Task: estimate the r²SCAN+rVV10 result for a neutral tungsten vacancy in ordered WSe₁.₅S₀.₅ (P-6m2) (1a site (0, 0, 0), W-rich conditions).
Answer: formation energy before relaxation 5.68 eV

Task: estimate the HSE06 result for the (100) facet of ordered Hg₀.₅Zn₀.₅S (Pmc2₁) (HgS-terminated, with ZnS beneath, from the bulk band edges).
Answer: electron affinity (EA) 4.56 eV

Task: estimate the r2SCAN result for the (100) facet of CuNbO₃F (P-1) (F-terminated, with CuNbO₂ beneath, from the bulk band edges).
Answer: electron affinity (EA) 5.85 eV

Task: estimate the r2SCAN result for the (100) surface of YAsS (Pnma) (ending in S over Y).
Answer: outward relaxation of surface S atoms relative to the slab center 0.08 Å

Q: What does r²SCAN with HSE06 band edges give for a beryllium substitutional on aluminum in 4H-aluminum nitride (Wyckoff site 2b, x = 1/3, y = 2/3, z = 0.25) (remark: further charges may be stable)?
A: The free-to-bound emission linewidth at 300 K (electron capture in charge state 0) is 0.70 eV.

Task: estimate the r2SCAN result for the (11-20) facet of TaCrSi (P-62m) (terminated by 2 Cr, with 3 Si beneath).
Answer: vacuum work function 3.91 eV

Task: estimate the r2SCAN result for the (111) facet of double perovskite Ba₂CaIrO₆ (terminated by half a layer of Ca, with Ba beneath).
Answer: outward relaxation of surface Ca atoms relative to the slab center -0.20 Å

Task: estimate the r2SCAN result for a neutral I vacancy in NaI (rock-salt, charge 0, unpaired electrons: 1) (remark: this method missed its lab check).
Answer: E_f (μ = 1/2 E(I2), free molecule) 4.02 eV

Task: estimate the r²SCAN+U result for the (010) facet of olivine iron phosphate (Pnma) (O-terminated, with FePO₂ beneath, from the bulk band edges).
Answer: E_vac − E_VBM 8.71 eV

Q: What does r2SCAN give for an aluminum substitutional on gallium neighboring a nitrogen substitutional on oxygen in IGZO (InGaZnO₄) (P2/m) (ordered alloy phase)?
A: The (0/2+) thermodynamic transition level above the valence band edge is 0.05 eV and the (-/0) thermodynamic transition level above the valence band edge is 1.40 eV.

Q: What does r²SCAN with HSE06 band edges give for a zirconium interstitial in Ca₂ZrO₄ (Pbam) (remark: further charges may be stable)?
A: The number of unpaired spins in charge state +4 is 0.00, the number of unpaired spins in charge state +3 is 1, the number of unpaired spins in charge state +2 is 2, the number of unpaired spins in charge state +1 is 1 and the number of unpaired spins in charge state 0 is 2.

Q: What does PBE0 give for a sulfur substitutional on oxygen neighboring an oxygen vacancy in low quartz (silica)?
A: The (-/0) thermodynamic transition level above the valence band edge is 7.95 eV.

Q: What does r2SCAN give for the (10-10) facet of C14 Laves phase TiFe₂ (Ti₂Fe-terminated, with 2 Fe beneath)?
A: The vacuum work function is 4.14 eV.

Q: What does r2SCAN give for the (211) facet of Sr₃Pt₄Al₄ (I-43m) (terminated by 2 Al, with Sr₂Al beneath)?
A: The vacuum work function is 3.51 eV.

Q: What does r²SCAN with HSE06 band edges give for Ti on Al's site in wurtzite AlAs (P63mc)?
A: The free-to-bound emission linewidth at 300 K (electron capture in charge state +1) is 0.22 eV.

Q: What does r2SCAN give for a neutral fluorine vacancy in Bi₇O₅F₁₁ (C2) (4c site (0.18, 0.24, 0.98), under F-rich conditions)?
A: The E_f is 4.95 eV.

Q: What does r²SCAN with HSE06 band edges give for a magnesium-on-indium antisite in CuMg₂InS₄ (I-42m) (remark: further charges may be stable)?
A: The (-/0) thermodynamic transition level above the valence band edge is 0.65 eV and the (-/0) thermodynamic transition level below the conduction band edge is 1.75 eV.

Q: What does HSE06 give for Sb on Ge's site in CuInGeSe4 (I-4)?
A: The (0/+) thermodynamic transition level above the valence band edge is 0.94 eV, the (0/+) thermodynamic transition level below the conduction band edge is 0.79 eV, the (-/0) thermodynamic transition level above the valence band edge is 0.99 eV and the (-/0) thermodynamic transition level below the conduction band edge is 0.75 eV.

Q: What does HSE06 give for the (111) facet of low-temperature monoclinic barium bismuthate (P2₁/c) (terminated by 2 O, with 2 O and O beneath, from the bulk band edges)?
A: The E_vac − E_VBM is 5.03 eV.

Task: estimate the r²SCAN+rVV10 result for the (210) facet of ordered Mg₀.₂₅Hg₀.₇₅Se (P-43m) (terminated by Hg (out of MgHg), with half a layer of Se, half a layer of Hg and 2 Se beneath, from the bulk band edges).
Answer: electron affinity (EA) 5.36 eV

Task: estimate the r2SCAN result for a random alloy of Al0.867Mn0.133As (F-43m).
Answer: cell volume per atom 23.0 Å^3/atom

Task: estimate the r2SCAN result for the (131) surface of ZnTa2O6 (Pbcn) (ending in 2 O over O and 2 O).
Answer: E_surf 1.09 J/m2

Task: estimate the r²SCAN with HSE06 band edges result for a sulfur-on-gallium antisite in Y₃GaS₆ (Cmc2₁).
Answer: zero-phonon line energy E_ZPL for capture of a hole by the defect with charge -3 1.74 eV, reorganisation energy λ for hole capture by a centre of charge -3 0.45 eV, mean phonon energy E_ph for capture of a hole by the -3 charge state 23 meV, lower bound on the Huang–Rhys factor S for hole capture in charge state -3 19.7, classical barrier ΔE_b for non-radiative hole capture in the -3 charge state 0.92 eV and vertical emission energy for radiative hole capture by the -3 state 1.29 eV

Task: estimate the r2SCAN result for the (021) facet of Zr₃Fe₂Si₃ (Cmcm) (Zr-terminated, with Si beneath).
Answer: sphere-integrated magnetisation of the outermost iron atoms 2.53 μ_B